{"formula": "D022 ZrAl3", "sg": "I4/mmm", "case": "temperature: 1200", "xc": "PET-MAD", "max(αa, αb, αc) − min(αa, αb, αc) for 300–1200 K (MD, universal ML potential) [10⁻⁶/K]": 3.7}
{"formula": "HfSiS(001)/magnesium chloride (0001) interface", "xc": "r2SCAN+rVV10", "remark": "this method failed a lab check: work of separation", "work of interfacial separation [J m⁻²]": 0.213}
{"formula": "yttrium/silicon(111) contact", "xc": "r2SCAN with HSE06 band edges", "n-type SBH [eV]": 0.0934, "p-type SBH [eV]": 1.03, "experiment": "Y on Si: Schottky barrier for electrons = 0.39 eV (n-type Si, contact is silicide formed by reaction of the metal), Schottky barrier for holes = 0.7 eV (p-type)"}
{"formula": "platinum(111)/BaMg2Sb2(0001) interface", "xc": "r2SCAN+rVV10", "minimum interfacial distance [Å]": 2.57, "interface dipole potential [eV]": 2.39}
{"formula": "R-3m PtCoO2(01-12) on I41/a CaWO4(112)", "xc": "r2SCAN+rVV10", "minimum interfacial distance [Å]": 1.85, "interface dipole potential [eV]": 0.629}
{"formula": "trigonal silica(10-10) on top of ZnPdF6(01-12)", "xc": "r2SCAN+rVV10 with HSE06 band edges", "VBO (SiO2 relative to ZnPdF6) [eV]": 0.185, "CBO (SiO2 relative to ZnPdF6) [eV]": 4.15}
{"formula": "lithium telluride (110) on top of cadmium telluride (110)", "xc": "r2SCAN+rVV10 with HSE06 band edges", "VBO (Li2Te relative to CdTe) [eV]": -0.408, "CBO (Li2Te relative to CdTe) [eV]": 1.22}
{"formula": "P3121 GeO2(10-10) on Fd-3m ZnGa2O4(111)", "xc": "r2SCAN+rVV10 with HSE06 band edges", "VBO (GeO2 relative to ZnGa2O4) [eV]": -1.37, "CBO (GeO2 relative to ZnGa2O4) [eV]": -0.353}
{"formula": "zirconium carbide/beryllium telluride (110) contact", "xc": "r2SCAN meta-GGA", "interfacial energy [J m⁻²]": 0.542}
{"formula": "Pm-3m SrTiO3(110) on Cmc21 Bi2SiO5(110)", "xc": "r2SCAN+rVV10", "work of interfacial separation [J m⁻²]": 1.14, "minimum interfacial distance [Å]": 2.10, "interface dipole potential [eV]": 0.950}
{"formula": "Si1 Ti1 Zr1", "sg": "Fmmm", "xc": "r2SCAN meta-GGA", "modulus of rigidity (G) [GPa]": 97, "elastic modulus (E) [GPa]": 235}
{"formula": "SiGe (Ge content 75%)/SiGe (Ge content 62.5%) interface, (001) orientation, at the in-plane lattice constant of Si0.25Ge0.75", "xc": "HSE06 with spin–orbit coupling", "CBO (Si0.375Ge0.625 relative to Si0.25Ge0.75) [eV]": -0.137, "VBO (Si0.25Ge0.75 relative to Si0.375Ge0.625) [eV]": 0.0812, "theoretical energy gap of Si0.25Ge0.75 [eV]": 0.925, "theoretical energy gap of Si0.375Ge0.625 [eV]": 0.869}